Computed values

Q: What does DFT-PBEsol give for sphalerite-structure ZnO:Sr (16.7 at.% of cations) (stress-free, one quasi-random Zn40Sr8O48 cell) (remark: not checked against measurements)?
A: The energy relative to the wurtzite phase is 27.7 meV per formula unit.